Computed values

According to r2SCAN, PtSi on SiGe(110) has a specific interfacial energy of 0.861 J/m2.
According to r2SCAN, the Ge(111)/In interface has a specific interfacial energy of 0.305 J/m2.
According to r2SCAN, the Si(110)/Zn interface has a specific interfacial energy of 0.852 J/m2.
At the r2SCAN level, the InP(110)/NiSi interface shows a specific interfacial energy of 0.957 J/m2.